First-principles data

surface reaction CH3CHCH2_ads → CH2CHCH2_ads + H_ads on single-crystal Mo(111) by r²SCAN+rVV10//rev-vdW-DF2 (remark: not checked against measurements) => ΔE_rxn (species adsorbed separately) -0.35 eV
amorphous phase of MgSiO3, one H2 molecule, at rest in the deepest energy well of a single cell, centered 2.43 Å from the closest atom of the undisturbed matrix, with a closest contact of 2.19 Å between H and O by r²SCAN+rVV10 (remark: a learned potential made the glass) => maximum guest harmonic frequency in the frozen-host approximation 4200 cm-1, 2nd highest harmonic frequency of the guest (host atoms fixed) 760 cm-1, 3rd highest harmonic frequency of the guest (host atoms fixed) 510 cm-1, guest harm. vib. freq. (4th highest, glass fixed) 340 cm-1, guest harm. vib. freq. (5th highest, glass fixed) 230 cm-1, guest harm. vib. freq. (6th highest, glass fixed) 190 cm-1
wurtzite Al0.67Sc0.33N with Ga on 8.33% of the cation sites, (0001) film at -2% biaxial strain, one quasi-random Al28Sc16Ga4N48 cell by DFT-PBEsol (remark: not checked against measurements) => a-axis lattice parameter 3.206 Å, unit-cell edge c 5.132 Å
amorphous SiO2 with a surface OH concentration of 4.1 per nm², reaction O-H* + (O)2Si(OEt)2* → (O)3Si(OEt)* + EtOH (later ligand exchange; following O-H* + Si(OEt)4 → O-Si(OEt)3* + EtOH and then O-H* + O-Si(OEt)3* → (O)2Si(OEt)2* + EtOH; the grafted Si is bonded to two O of the surface), lateral cell area of 1.45 nm² by rev-vdW-DF2//r²SCAN+rVV10 (remark: not checked against measurements; may be largely strain; one patch of a glass that a learned potential made) => reaction energy with products at infinite separation 1.56 eV, pre-desorption reaction energy (to adsorbed products) 0.79 eV, E_des of the gaseous product 0.77 eV
isolated Hf⁰–Ir⁰ atom pair, lowest state found, head-on (180° c.m. scattering), c.m. energies by scalar-relativistic LDA (remark: not checked against measurements; lacks spin-orbit coupling, which matters here) => minimum internuclear distance at a collision energy of 1 eV 1.638 Å, minimum internuclear distance at a collision energy of 3 eV 1.607 Å, minimum internuclear distance at a collision energy of 10 eV 1.525 Å, minimum internuclear distance at a collision energy of 30 eV 1.390 Å, minimum internuclear distance at a collision energy of 100 eV 1.186 Å
the gas-phase dissociative electron attachment e⁻ + AlCl2(OPh) → AlCl(OPh)⁻ + Cl by r²SCAN-D4//ωB97X-D3(BJ) (remark: not checked against measurements) => thermochemical threshold at 0 K 2.84 eV
short-circuited SrVO3/BaTiO3/SrVO3 (001) capacitor with a tetragonal P4mm film and VO2-terminated electrodes, thickness 17 cation planes, terminated by BaO, SrVO3 in the cubic perovskite structure strained to match the ferroelectric, abrupt junctions, single-domain state by PBEsol on r²SCAN+rVV10 geometries (remark: not checked against measurements; carriers spilled into the film in r2SCAN+rVV10, so barriers and fields reflect a pinned band edge, not the interface) => out-of-plane internal field E_int in the film (positive if parallel to the polarization) -1.7 MV/cm
a single Cu adatom on Si(100)-(2×1), with one OH and one H on each dimer, and every OH on the same side of the row, unreacted with the surface by rev-vdW-DF2 (remark: the same calculation in r2SCAN+rVV10 missed its lab check; an atom lies within the surface) => −E_ads, relative to the free atom (positive for stable adsorption) 1.83 eV
the gas-phase dissociation W(O)H2⁺ → W(O)H⁺ + H by ωB97M-V//ωB97X-D3(BJ) (remark: not checked against measurements) => energy change on dissociation at 0 K 2.85 eV
isolated I⁰–Hf⁰ atom pair, lowest state found, head-on (180° c.m. scattering), c.m. energies by scalar-relativistic CCSD(T) (remark: not checked against measurements; lacks spin-orbit coupling, which matters here; less sure, as one determinant describes the pair poorly) => minimum internuclear distance at a collision energy of 1 eV 2.058 Å, minimum internuclear distance at a collision energy of 3 eV 1.980 Å, minimum internuclear distance at a collision energy of 10 eV 1.810 Å
gas-phase dissociative ionization e⁻ + BMe3(NH3) → BMe2(NH3) + CH3⁺ + 2 e⁻ by r²SCAN-D4//ωB97X-D3(BJ) (remark: not checked against measurements) => thermochemical threshold at 0 K 13.90 eV
gas-phase ion-pair formation e⁻ + BCl(NMe3) → BCl⁻ + NMe3⁺ + e⁻ by PBE0-D3(BJ)//ωB97X-D3(BJ) (remark: not checked against measurements) => thermochemical threshold at 0 K 8.07 eV
hydroxylated monoclinic ZrO2(-111), with 4.5 bridging OH per nm², reaction [C4H8O]H* + MoO2Cl2 → [C4H8O]MoOCl2(OH)* at a full inhibitor layer of butanal (bound by butanal + H* → C4H9O*; 3.0 per nm²), less one molecule per cell,, 1.33 nm² cell by r²SCAN+rVV10 (remark: not checked against measurements) => apparent activation energy relative to the separated reactants 0.05 eV, ΔE‡ (from the adsorbed state) 2.28 eV, ΔEr for forming the adsorbed products from the non-interacting reactants -0.20 eV
fluorinated β-Ga2O3(010) with 11.6×10¹⁴ F/cm², reaction Ga* + F* + SiCl4(g) → GaCl* + SiFCl3(g) at a top Ga atom (originally bonded to 3 F and 2 O), A = 1.37 nm² per surface cell by r²SCAN+rVV10 (remark: not checked against measurements; the surface is metastable, as it has a lower form) => ligand uptake energy (negative = exothermic) -0.93 eV
gaseous ScCl3⁻, doublet, anion of: scandium trichloride by ωB97X-D3(BJ) => Hirshfeld charge q(Sc) 0.19 e, Hirshfeld charge on each Cl atom -0.40 e, Hirshfeld spin density on Sc 0.95, Hirshfeld spin population ρ_spin of each Cl 0.02
Al/Ni-terminated NiAl(110) surface with adsorbed Al(CH3CH(CH2)CH3)3Cl by optB88-vdW//rev-vdW-DF2 (remark: the same calculation in rev-vdW-DF2 missed its lab check) => formation energy ΔEf with respect to solid aluminum and gaseous CH4, HCl and H2 5.03 eV
Li vacancy on Li-terminated L12 Al3Li(100), outermost atoms shifted to the lowest-energy configuration found without enlarging the as-cut cell by RPBE (remark: the same calculation in r2SCAN missed its lab check on pure metals' adatoms; its lowest form is Al vacancy plus Al on Li's site; this form of the face wouldn't be stable in equilibrium) => diffusion barrier Em 0.51 eV, diffusion activation energy Q = E_f + Em, stoichiometric crystal at 300 °C 0.72 eV, saddle-point energy relative to the unreconstructed defect 0.11 eV
pristine surface of amorphous InGaZnO4, Si atom (bonded to H and 3 N, and to O of the surface) of intact adsorbed SiH(NMe2)3, surface coverage 0.86 nm⁻² by r²SCAN ΔSCF on r²SCAN+rVV10 geometries (remark: not checked against measurements; one small patch, and a learned potential made the glass; at best metastable, as a reacted form is lower; a bond of the surface opens) => core-level Si 2p3/2 binding-energy shift (relative to Si bonded to H and 3 N in gaseous SiH(NMe2)3) 0.84 eV, initial-state part of the Si 2p3/2 shift (relative to Si bonded to H and 3 N in gaseous SiH(NMe2)3) 2.04 eV, final-state (screening) part of the Si 2p3/2 shift (relative to Si bonded to H and 3 N in gaseous SiH(NMe2)3) -1.20 eV
an isolated pair of neutral He and Rh atoms, lowest electronic state found, relative to the separate atoms by scalar-relativistic ωB97M-V (remark: not checked against measurements) => interatomic potential at 1.3 Å 2.694 eV, interatomic potential at 1.4 Å 1.420 eV, interatomic potential at 1.5 Å 0.691 eV, interatomic potential at 1.6 Å 0.288 eV, interatomic potential at 1.8 Å -0.025 eV, interatomic potential at 2 Å -0.077 eV
HfO2 (polar orthorhombic Pca2₁) doped with Ca on 3.12% of the cation sublattice and charge-balanced by vacancies on 1.56% of O sites, uniform switching through the tetragonal structure, (001) film, ε_biax = +1%, one quasirandom Hf31CaO63 cell by DFT (LDA) (remark: not checked against measurements; the tetragonal structure is no minimum here, so the path may pass by others) => ferroelectric switching barrier 67.0 meV per formula unit, end-point energy difference of the switching path (final minus initial) at fixed dopant arrangement 14.1 meV per formula unit, c-axis spontaneous polarization, half the polarization change on switching 49.6 μC/cm2
amorphous InGaZnO_x (In/Ga/Zn molar ratio 1/1/2), O atom (of a hydroxyl; neighbours Ga at 1.94 Å (which has 4 O), Zn at 2.05 Å (4 O), Zn at 2.21 Å (5 O); H at 0.998 Å; 1.0 Å from the defect) at interstitial H (charge +1; as a hydroxyl; nearest metals Ga at 2.4 Å, Zn at 2.5 Å, Zn at 2.6 Å, Zn at 2.8 Å and Ga at 2.9 Å) by LAK ΔSCF on r²SCAN geometries (remark: a learned potential made the glass; without the cell's charged background, about 0.2 eV higher per unit of positive charge) => O 1s chemical shift in binding energy, referenced to the average of all O sites in the defect-free film 1.93 eV
isolated Na⁰–Br⁰ atom pair, lowest state found, referenced to the free atoms by scalar-relativistic CCSD(T) (remark: not checked against measurements) => interatomic potential at 0.2 Å 7404.7 eV, interatomic potential at 0.25 Å 4671.6 eV, interatomic potential at 0.3 Å 3063.1 eV, interatomic potential at 0.35 Å 2080.2 eV, interatomic potential at 0.4 Å 1461.7 eV, interatomic potential at 0.45 Å 1061.9 eV
amorphous InGaZnO_x (In/Ga/Zn molar ratio 2/3/1), O atom (bonded to 4 In; 2.88 Å from the defect) at an O vacancy holding one H (charge +1; as H on metal; the missing O was bonded to 2 In, 1 Ga and 1 Zn; nearest metals Ga at 1.8 Å, In at 2.1 Å, Zn at 2.5 Å, In at 2.5 Å and In at 3.6 Å) by DFT (r2SCAN) (remark: not checked against measurements; a learned potential made the glass; without the cell's charged background, about 0.2 eV higher per unit of positive charge; with the core hole its sign may differ) => initial-state chemical shift of the O 1s binding energy from its mean in the defect-free film -0.33 eV, initial-state O 1s core-level shift (CLS) from the same atom's binding energy in the pristine structure 0.09 eV
bare β-Si3N4(0001), C atom (bonded to 3 H and N; one of 8 alike) of intact adsorbed Hf(NMe2)4, coverage 0.67 per nm² by r²SCAN on r²SCAN+rVV10 geometries (remark: the surface is metastable, as it has a lower form; partly dissociated, with a bond stretched by over 18%) => ground-state QTAIM charge of C 0.40 e, Bader charge of C with the core hole (hole charge included) -0.73 e, ΔN_Bader of the adsorbate (core-hole state minus ground state, overestimates charge transfer) 0.21, difference between the highest and lowest initial-state C 1s shifts of like atoms 0.64 eV
additional O atom in a-Ir45Ta55, mean over sampled cells, zero-point vibrations neglected by RPBE on rescaled r²SCAN geometries (remark: not checked against measurements; a site's energy may be too low, if the glass itself settled; a learned potential made the glass) => solution energy per atom at the most stable site relative to triplet O2 gas -3.02 eV
Nb-doped ZnO (P63mc, 2.78% of Zn sites substituted, 1.2×10²¹ cm⁻³), periodic array of neutral dopants, at the undoped r2SCAN lattice, site symmetry m, no spin-orbit coupling by LAK on r²SCAN geometries (remark: not checked against measurements; another form is close in energy, and other methods may prefer it) => electron–dopant coupling strength (RMS matrix element × cell volume, Δk = 0.60 Å⁻¹, 1.05 eV from the CB edge) 23 eV Å³
wurtzite AlN co-doped with Zn (16.7% of cation sites) and Hf (16.7% of cation sites), single-domain (0001) epitaxial film, -3% biaxial strain, alloy modeled by one Al32Zn8Hf8N48 SQS by r²SCAN+rVV10 (remark: this method missed its lab check) => d33,f (clamped film, out-of-plane) 4.14 pm/V
Ir (iridium), crystal structure from r2SCAN by DFT-PBEsol => Sharvin conductance per unit area through the (001) plane 2.04 ×10¹⁵ S/m², Sharvin conductance per unit area through the (110) plane 2.03 ×10¹⁵ S/m², Sharvin conductance per unit area through the (111) plane 1.91 ×10¹⁵ S/m²
the reaction Ti(N(CH3)2)2(NH2)(Cp)* → Ti(N(CH3)2)2(Cp)* + NH2* on N/Ti-terminated TiN(100) by rev-vdW-DF2 (remark: this method missed its lab check) => forward barrier Ea,fwd, referenced to the adsorbed reactant 0.95 eV
an N dangling bond (backed by three Ga) near the interface of Si3N4 on the polar faces of GaN, 1.0 Å into the GaN from interface 2, the N face, (000-1), of GaN against Si3N4, Fermi level at the VBM of GaN, against H2 molecules by HISS (remark: one site in one model; the defect moves or rebonds away from this site; not checked against measurements) => formation energy of the defect in charge state +1 relative to the same site passivated by hydrogen 0.04 eV, formation energy of the defect in charge state -1 relative to the same site passivated by hydrogen 3.40 eV
TaN adsorbed on N-terminated ε-TaN(10-11) by rev-vdW-DF2 => q_Bader(ads) -0.58 e, adsorbate-induced work function change, one adsorbate per 1.12 nm² -0.25 eV, top harmonic vibrational frequency of the adsorbed species 719 cm-1
RuO adsorbed on Zn-precovered Ru(0001) with 13.8 Zn atoms per nm², lateral cell area: 1.02 nm² by r²SCAN+rVV10//rev-vdW-DF2 (remark: the same calculation in rev-vdW-DF2 missed its lab check on clean surfaces) => formation energy referenced to solid Ru and gas-phase H2O and H2 -0.30 eV, change in E_ads with respect to the pristine surface (positive = less strongly bound) -1.60 eV